Cd2AsBr (R3m), at 2 GPa / LDA / V/N 27.8 A^3/atom
orthorhombic hafnium zirconium titanium sulfide (HfZrTi$_{2}$S$_{8}$) (Amm2, No. 38) / PBE / V/N 19.5 A^3/atom
PtPdSe2S2 (P-1), -1% uniaxial strain along [001] / rev-vdW-DF2 / V/N 20.9 A^3/atom
monoclinic Ni$_{3}$PdGeSi$_{3}$ (Pm, No. 6), under 16 GPa pressure / PBEsol / density of states within about 0.2 eV of the Fermi energy 0.294 states/eV per atom
monoclinic silver (C2/m, No. 12), (001) plane strained biaxially by +1.2% / PBE / lattice parameter a 4.162 Å / b 4.219 Å / c lattice constant 2.901 Å / ρ 10.01 g cm⁻³ / mean nearest-neighbour (NN) spacing 2.901 Å / shortest Ag–neighbor distance in the first coordination shell 2.901 Å; vs experiment: unstrained Ag (phase not stated): density 10.5 g/cm³ (293 K, cubic)
orthorhombic indium gallium aluminum arsenide (In$_{2}$Ga$_{2}$AlAs$_{5}$) (F222, No. 22), ordered Imm2 structure with 0% unlike-atom pairs / HSE06@PBE / calculated electronic band gap 0.89 eV
tungsten disulfide, ultrathin sheet, strained +2% along both in-plane axes / HSE06 / CBM depth below vacuum 4.19 eV
trigonal Mo$_{3}$WS$_{3}$Se$_{5}$ (P3m1, No. 156) / GFN1-xTB (tight binding) (remark: doubtful: it relaxed to a cell whose proportions differ from the given one's by over 8%) / electron effective mass 0.92 m_e